| Compound | Symmetry | System | Theory | Remark | Result |
|---|---|---|---|---|---|
| BaSrIn4O8 | Pm | - | HSE06 | - | calculated band gap 3.56 eV |
| CuAg3Al3 | R3m | - | r2SCAN | - | volume 15.8 Å³ per atom |
| Pt3Au2Ga2 | R-3m | - | PBEsol | - | volume 16.2 Å³ per atom |
| Au2InPd7Sn2 | Cm | - | HSE03+SOC | - | density of states within about 0.4 eV of the Fermi level 0.339 states/eV per atom |
| Ag2CaCl4 | C2/m | - | GFN1-xTB (tight binding) | doubtful: it relaxed to a cell whose proportions differ from the given one's by over 8% | hole mass (harmonic mean over directions) 4.684 m_e; shear modulus (Hill average) 9.03 GPa; Young's modulus (Hill average) 24.25 GPa; Poisson's ratio (Hill average) 0.342; longitudinal speed of sound in a polycrystal 3.056 km/s |
| Hg6TeSe5 | P1 | on the lattice of Cd6TeSe5 | HSE12s | - | calculated smallest direct gap 1.014 eV |
| Mg2AgBr5 | Cmcm | - | r2SCAN | - | volume 27.6 Å³ per atom |
| Zr4ZnC2Bi | P-6m2 | +2% biaxial strain in the (10-10) plane, other dimensions held | r2SCAN | - | density of states within about 0.2 eV of the Fermi level 0.545 states/eV per atom; energy relative to the unstrained cell 11.30 meV/atom; mean in-plane stress, positive in tension 4.830 GPa |
| La2TbAg | Imm2 | - | MACE-MPA-0 (machine-learned potential) | not the ground state | volume 30.6 Å³ per atom |
| BaAg2SnSSe3 | Cm | - | r2SCAN | - | density 5.583 g/cm³; mean distance to the nearest neighbour 2.620 Å; lattice constant a 8.488 Å; lattice constant b 10.23 Å; lattice constant c 6.609 Å; β of the conventional cell 129.8 ° |
| A15 V3Sn | Pm-3n | -0.5% biaxial strain in the (111) plane | WC | doubtful: the average over energy may be far from the value at the Fermi level itself, and can even change the other way | density of states within about 0.2 eV of the Fermi level 1.604 states/eV per atom |
| ordered PdSe0.5S1.5 | P2_1 | -1.6% (001) biaxial strain | rVV10 | - | volume 20.6 Å³ per atom |
| Si2H7N3O2 | P-1 | - | LDA | - | electron effective mass 2.96 electron masses |
| Pt4Cu5Al3 | P3m1 | - | r2SCAN | - | formation energy -0.50 eV per atom |
| IrNiSi4 | R-3m | +0.8% [0001] uniaxial strain | PBEsol | - | volume 14.2 Å³ per atom |
| AlZn2SbO6 | R3 | on the lattice of ScZn2SbO6 | PBEsol | - | electron effective mass 0.21 electron masses |
| WTiO4 | I4_1md | +2.4% (001) biaxial strain | PBEsol | doubtful: the average over energy may be far from the value at the Fermi level itself, and can even change the other way | density of states within about 0.4 eV of the Fermi level 0.488 states/eV per atom |
| epsilon-Ag3Sn | Pmmn | - | rMS-RPBEl | - | density of states within about 0.2 eV of the Fermi level 0.279 states/eV per atom |
| hcp Ru | - | +1.5% strain along [11-20], no Poisson relaxation | EAM (force field) | - | energy relative to the unstrained cell 3.929 meV/atom; uniaxial stress, positive in tension 5.454 GPa |
| Cd2HgS3 | Imm2 | - | r2SCAN | - | shear modulus (Hill average) 16.27 GPa; Young's modulus (Hill average) 44.75 GPa; Poisson's ratio (Hill average) 0.375; longitudinal speed of sound in a polycrystal 3.810 km/s; transverse speed of sound in a polycrystal 1.703 km/s |
| NbFe4Rh | F-43m | ferromagnetic alignment | r2SCAN | - | calculated band gap 0.00 eV |
| Sr2ScNbO6 | P4/mbm | - | SevenNet-l3i5 (machine-learned potential) | - | highest zone-centre vibration of the computed cell 784.2 cm⁻¹; energy relative to the I4/m order 51.70 meV/atom |
| Pt2ZnGe2 | P-3m1 | P = 2 GPa | PET-MAD-S 1.6 (machine-learned potential) | doubtful: it relaxed to a cell whose proportions differ from the given one's by over 8% | volume 16.7 Å³ per atom |
| TaV3Co4Ge4 | Pm | - | N12 | - | density of states within about 0.4 eV of the Fermi level 0.840 states/eV per atom |